DFT results

Formula  Space group  Case  Theory  Remark  Shortest Co–O interatomic distance [Å]  Co–O stretching force constant for the nearest O atom [eV/Å²]  Interatomic distance r_Co–O (2nd nearest O) [Å]  Bond-stretching force constant between cobalt and its 2nd closest oxygen atom [eV/Å²]  Co–O distance (3rd nearest O atom) [Å]  Spring constant for stretching between cobalt and the 3rd closest oxygen atom [eV/Å²]
ZnInGaO4  R3m  Co on Zn's site, ordered model, charge +1, 4 unpaired electrons  HSE06  its small supercell probably lowers the symmetry  1.85  9.6  1.89  6.2  1.92  6.8